{"compound": "TaC", "space_group": "P6_3/mmc", "system": "nonmagnetic calculation", "method": "DFT (r2SCAN)", "formation energy [eV/atom]": -0.64, "lab value": "TaC (Fm-3m): formation enthalpy = -143.6 kJ/mol (298 K)"}
{"compound": "Ru2FeSn", "space_group": "Fm-3m", "method": "DFT (r2SCAN)", "net magnetization [μ_B/atom]": 1.09, "lab value": "saturation moment per atom = 0.825 μB (Heusler, 77 K, in a field of 7 kOe)"}
{"compound": "SrW3", "space_group": "P-3m1", "method": "DFT (r2SCAN)", "remark": "the magnetic order is undecided", "net magnetization [μ_B/atom]": 0.01}
{"compound": "CoPd3Be4", "space_group": "Im-3m", "system": "nonmagnetic calculation", "method": "DFT (r2SCAN)", "average volume per atom [Å3/atom]": 10.5}
{"compound": "TiVO4", "space_group": "P2_1", "method": "r²SCAN+U", "rigidity modulus [GPa]": 100, "Young's modulus (Y) [GPa]": 261}
{"compound": "HfSb", "space_group": "P2_13", "method": "DFT (PBEsol)", "rigidity modulus [GPa]": 63, "Young's modulus (Y) [GPa]": 161}
{"compound": "double perovskite Cs2BiCuCl6(111)", "space_group": "Fm-3m", "method": "DFT (r2SCAN)", "E_surf [J/m2]": 0.13}
{"compound": "CoPd(130)", "space_group": "Cmcm", "method": "DFT (r2SCAN)", "E_vac − EF [eV]": 4.69}
{"compound": "Mn4Ir2H11", "space_group": "P1", "method": "DFT (r2SCAN)", "computed Eg (direct) [eV]": 0.29}
{"compound": "ZrMnP2S", "space_group": "P21/m", "method": "r²SCAN+rVV10", "average volume per atom [Å3/atom]": 18.2}
{"compound": "beta-ReO2", "method": "r²SCAN+rVV10", "largest site-resolved magnetic moment [μ_B]": 0.35, "magnetization [T]": 0.00, "ferromagnetic stabilization energy relative to the lowest competing magnetic order [meV per magnetic atom]": -29}
{"compound": "Na3Ni2O6", "space_group": "C2/m", "method": "DFT (r2SCAN)", "bulk modulus K [GPa]": 111}